DFT results

With r²SCAN, we obtain for Mg2Sc2Pd3Pt9 (Fmm2) a formation enthalpy of -0.83 eV atom⁻¹.
With DFT-LDA, we obtain for ScTiMn4 (P4/mmm) (remark: doubtful: it includes the strain energy of another functional's geometry) a formation enthalpy of -0.07 eV atom⁻¹.
With BEEF-vdW, we obtain for InB4N2P3 (R3m) a formation enthalpy of -0.11 eV atom⁻¹.
Calculations on Ag2ZnSnS3Te (Cm) (Cm order with 50% unlike pairs) with GGA-PBEsol yield a formation enthalpy of -0.27 eV atom⁻¹.
With HSE06+D3(BJ), we obtain for Ca2FeO3Br (P4/nmm) (remark: not the ground state) a formation enthalpy of -2.53 eV atom⁻¹.
With SevenNet-l3i5 (machine-learned potential), we obtain for C14H12N2S4 (P-1) (remark: doubtful: it includes the strain energy of another functional's geometry) a formation enthalpy of -0.02 eV atom⁻¹.
Calculations on GeSnSTe (P4/mmm) with MACE-MPA-0 (machine-learned potential) yield a formation enthalpy of -0.13 eV atom⁻¹.
Calculations on MgSc2ZrO (P4/mmm) with DFT-LDA (remark: doubtful: it includes the strain energy of another functional's geometry) yield a formation enthalpy of -1.37 eV atom⁻¹.